Computed values

According to r²SCAN+SOC, neutral V<sub>Ti</sub> (next to 4 Co, 4 Ru, 1 Ta and 5 Ti) in CoRu<sub>4</sub>Ta<sub>2</sub>Ti<sub>3</sub> (P4mm, No. 99) (40-atom cell, μ<sub>i</sub> = μ<sub>i</sub>(pure element)) has a formation energy of 2.41 eV. At the N12 level, neutral V<sub>Sn</sub> (site 3 of 3) in Sn<sub>3</sub>Ge<sub>5</sub>Se<sub>2</sub>Te<sub>6</sub> (Cm, No. 8) (48-atom cell, μ<sub>i</sub> = μ<sub>i</sub>(pure element)) (remark: doubtful: it includes the strain energy of another functional's geometry) shows a formation energy of 0.84 eV.